| Compound | Space group | System | Theory | Remark | Work function [eV] | experiment |
|---|---|---|---|---|---|---|
| CoCr | - | thin (110)-oriented layer, thickness ≈ 9 Å, indexed as {100} in the underlying cubic cell, W substituted for the outermost Cr | DFT-PBE | - | 4.29 | - |
| NbPS | Immm | (001) surface, 6.0 Å film | DFT-r2SCAN | - | 5.17 | - |
| trigonal CuO2Zn | P3m1 | (11-20) face, t_film = 9.6 Å | PBE+U | - | 5.74 | - |
| tetragonal Al2NiRh | P4/mmm | (110) face, t_film = 8.4 Å | DFT-PBE | - | 4.76 | - |
| MnP-type PtSi | - | (100) face, t_film = 11.1 Å | DFT-PBE | - | 4.96 | PtSi (Pnma): work function 5.4 eV (300 K) |
| AgSe | F-43m | (110) surface, 6.3 Å film | revPBE+D3(BJ) | - | 5.71 | - |
| BFeNi | - | thin (010)-oriented layer, thickness ≈ 8 Å, indexed as {100} in the underlying tetragonal cell, Pd substituted for the outermost Fe | DFT-PBEsol | - | 4.53 | - |
| orthorhombic IrSi2Ti | Pmn21 | (100) face, t_film = 7.9 Å | DFT-PBE | - | 4.68 | - |
| L12 Ir3Zr | Pm-3m | (111) face, t_film = 9.2 Å | DFT (LDA) | - | 4.76 | - |
| hexagonal N2W | P-6m2 | (11-20) face, t_film = 7.2 Å | HSEsol | doubtful: the step to a band edge, which was taken from another method's bands, may not hold here | 3.91 | - |
| η-AuSn4 | Ccce | (001) face, t_film = 9.8 Å | DFT-r2SCAN | - | 4.43 | - |
| CoP | - | thin (100)-oriented layer, around 8 angstroms thick, outermost phosphorus swapped out for boron | rSCAN | - | 5.20 | - |
| orthorhombic ordered W0.5Mo0.5O3 | Amm2 | 2D slab, N = 2 layers | rev-vdW-DF2 | doubtful | 8.14 | - |
| cubic BeCoGeNi | F-43m | (110) face, t_film = 5.8 Å | DFT-PBEsol | - | 5.02 | - |
| AuTlSe2 | I-4m2 | (100) surface, 9.2 Å film | DFT-r2SCAN | - | 4.72 | - |
| rock salt CNb | - | (001) face, t_film = 9.0 Å | DFT-PBE | - | 3.57 | CNb (Fm-3m): work function 3.8 eV |
| tetragonal TaTe4 | P4/mcc | (100) face, t_film = 19.8 Å | DFT-PBE | - | 4.70 | - |
| rhombohedral CoRh | R-3m | (11-20) face, t_film = 6.5 Å | DFT-PBEsol | - | 4.56 | - |
| GaSe | - | Hg dopant on a Ga site in a sheet, biaxial strain ε_∥ = -1%, Hg doping level 12.5% | DFT-PBEsol | doubtful | 5.82 | - |
| L10 FePt | - | (110) face, t_film = 5.7 Å | DFT-PBE | - | 5.00 | - |
| HfSe | P-6m2 | (11-20) surface, 3.5 Å film | DFT-r2SCAN | - | 4.14 | - |
| Ba2NbO6Y | - | thin (110)-oriented layer, around 9 angstroms thick, outermost oxygen swapped out for selenium | DFT-PBEsol | - | 4.15 | - |
| hexagonal BiNa6Sb | P-6m2 | (11-20) face, t_film = 8.1 Å | DFT-PBE | - | 3.53 | - |
| orthorhombic CN2Ti3 | Immm | (001) face, t_film = 4.5 Å | DFT-PBE | - | 3.12 | - |